compound, symmetry, method, result
Pt5Cu, #65, DFT (r2SCAN), elongation of the equilibrium morphology 1.03; equilibrium morphology flatness 1.01; weighted surface energy of the Wulff shape 1.823 J m⁻²; energy of formation of a 5 nm nanocrystal 0.120 eV per atom; ECS sphericity 0.93
EuGaGe, P63/mmc, DFT (r2SCAN), elongation of the equilibrium morphology 1; equilibrium morphology flatness 1.02; Wulff area fraction of the main facet family 92 %; weighted surface energy of the Wulff shape 0.77 J m⁻²; energy of formation of a 5 nm nanocrystal -0.559 eV per atom; ECS sphericity 0.91
CaLa5Se8, #82, r²SCAN+rVV10, elongation of the equilibrium morphology 1; equilibrium morphology flatness 1.029; weighted surface energy of the Wulff shape 0.80 J m⁻²; energy of formation of a 5 nm nanocrystal -2.171 eV per atom; ECS sphericity 0.97
TaVO5, #62, DFT (r2SCAN), elongation of the equilibrium morphology 1.184; equilibrium morphology flatness 1.18; Wulff area fraction of the main facet family 56 %; weighted surface energy of the Wulff shape 0.65 J m⁻²; energy of formation of a 5 nm nanocrystal -2.736 eV per atom; ECS sphericity 0.82
Mn2Ir, #63, DFT (r2SCAN), elongation of the equilibrium morphology 1.01; equilibrium morphology flatness 1.05; Wulff area fraction of the main facet family 37 %; weighted surface energy of the Wulff shape 2.12 J m⁻²; energy of formation of a 5 nm nanocrystal -0.178 eV per atom; ECS sphericity 0.95
Ta2Sn, #139, DFT (r2SCAN), elongation of the equilibrium morphology 1; equilibrium morphology flatness 1.013; Wulff area fraction of the main facet family 46 %; weighted surface energy of the Wulff shape 1.80 J m⁻²; energy of formation of a 5 nm nanocrystal 0.246 eV per atom; ECS sphericity 0.91
HgNiO2, R-3m, DFT (r2SCAN), elongation of the equilibrium morphology 2.35; equilibrium morphology flatness 1; Wulff area fraction of the main facet family 100 %; weighted surface energy of the Wulff shape 0.516 J m⁻²; energy of formation of a 5 nm nanocrystal -0.712 eV per atom
AgZn2InTe4, #121, r²SCAN+rVV10, elongation of the equilibrium morphology 1; equilibrium morphology flatness 1.01; Wulff area fraction of the main facet family 58 %; weighted surface energy of the Wulff shape 0.42 J m⁻²; energy of formation of a 5 nm nanocrystal -0.315 eV per atom; ECS sphericity 0.921
LaNi3B, #74, DFT (r2SCAN), elongation of the equilibrium morphology 1.17; equilibrium morphology flatness 1.142; Wulff area fraction of the main facet family 31 %; weighted surface energy of the Wulff shape 1.62 J m⁻²; energy of formation of a 5 nm nanocrystal -0.248 eV per atom; ECS sphericity 0.94
Ba2NiSi3, #189, DFT (r2SCAN), elongation of the equilibrium morphology 1.43; equilibrium morphology flatness 1; Wulff area fraction of the main facet family 50 %; weighted surface energy of the Wulff shape 0.76 J m⁻²; energy of formation of a 5 nm nanocrystal -0.406 eV per atom; ECS sphericity 0.93
Ca3Y4S8, #12, DFT (r2SCAN), elongation of the equilibrium morphology 1.05; equilibrium morphology flatness 1.01; weighted surface energy of the Wulff shape 0.589 J m⁻²; energy of formation of a 5 nm nanocrystal -2.261 eV per atom; ECS sphericity 0.81
α-V2C, -, DFT (r2SCAN), elongation of the equilibrium morphology 1; equilibrium morphology flatness 1.03; Wulff area fraction of the main facet family 32 %; weighted surface energy of the Wulff shape 3.16 J m⁻²; energy of formation of a 5 nm nanocrystal -0.294 eV per atom; ECS sphericity 0.95
Sr2Pd2Sn, Fdd2, r²SCAN+rVV10, elongation of the equilibrium morphology 1.04; equilibrium morphology flatness 1.077; Wulff area fraction of the main facet family 30 %; weighted surface energy of the Wulff shape 0.99 J m⁻²; energy of formation of a 5 nm nanocrystal -0.587 eV per atom; ECS sphericity 0.97
AgPSe, #62, r²SCAN+rVV10, elongation of the equilibrium morphology 1.06; equilibrium morphology flatness 1.06; Wulff area fraction of the main facet family 40 %; weighted surface energy of the Wulff shape 0.386 J m⁻²; energy of formation of a 5 nm nanocrystal 0.014 eV per atom; ECS sphericity 0.87
V2Ru, #139, r²SCAN+rVV10, elongation of the equilibrium morphology 1; equilibrium morphology flatness 1; weighted surface energy of the Wulff shape 3.47 J m⁻²; energy of formation of a 5 nm nanocrystal -0.024 eV per atom; ECS sphericity 0.97
kagome FeSn, #191, DFT (r2SCAN), elongation of the equilibrium morphology 1.05; equilibrium morphology flatness 1; Wulff area fraction of the main facet family 43 %; weighted surface energy of the Wulff shape 1.068 J m⁻²; energy of formation of a 5 nm nanocrystal 0.226 eV per atom; ECS sphericity 0.93